Computed values

crystal; symmetry; system; method; remark; defect formation energy [eV]
intermetallic La3Ru2Zn9; C2/m, monoclinic; neutral lanthanum self-interstitial (La_i), 28-atom cell, from the pure elements; hybrid DFT (HSE06); doubtful: it includes the strain energy of another functional's geometry; 2.43